Calculated properties

Formula, Symmetry, Case, Method, Remark, Density of states at the Fermi level [states/(eV atom)]
metallic rhodium, Fm-3m, "Ta randomly substituted for Rh, 12.0 defects per 100 lattice sites", LDA on PBEsol geometries, -, 1.1
titanium monoaluminide, P4/mmm, "freestanding 1.39-nm-thick (111)-oriented thin film, 6 atomic monolayers, 4-atom cell indexing", PBEsol on rescaled r2SCAN geometries, a lower magnetic state may have been missed, 0.912
aluminium, Fm-3m, "Mg randomly substituted for Al, 5.8 defects per 100 lattice sites", r2SCAN on PBEsol geometries, -, 0.37
rhenium, P63/mmc, "isolated [2-1-10] wire in vacuum, 0.74 nm in diameter,, 8 atoms per unit cell", PBEsol on rescaled r2SCAN geometries, partly reconstructed from the ideal cut, 1.35
Ta, Im-3m, "free-standing 2.96 nm thick (111) film, 31 atomic layers", DFT (r2SCAN), "magnetic here, unlike the bulk, perhaps spuriously; functionals differ widely on its moments", 1.09
ruthenium monoaluminide, Pm-3m, "Zr randomly substituted for Al, 12% of Al sites, equivalent to 6.1 per 100 total lattice sites", r2SCAN on PBEsol geometries, -, 0.78
osmium monosilicide, Pm-3m, "freestanding 0.44-nm-thick (100)-oriented thin film, atomic layers: 3, termination: Si on both faces", DFT (r2SCAN), -, 0.367
trimolybdenum silicide, Pm-3n, "isolated [110] wire in vacuum, 0.87 nm in diameter,, 28 atoms/cell, cell formula Mo21Si7", DFT (r2SCAN), -, 0.352
iridium monosilicide, Pnma, "freestanding 0.83-nm-thick (101)-oriented thin film, 12 atomic layers thick, Ir surface and Si subsurface layers on each side, 0.21 Å apart before relaxation", PBEsol on rescaled r2SCAN geometries, functionals differ widely on its moments, 0.543
intermetallic Zr3Al, Pm-3m, "randomly distributed Zr vacancies, 8% of Zr sites, equivalent to 5.8 per 100 total lattice sites", DFT (PBEsol), -, 0.81
scandium trialuminide, Pm-3m, "Ga randomly substituted for Al, 8% of Al sites, equivalent to 5.8 per 100 total lattice sites", DFT (PBEsol), -, 0.33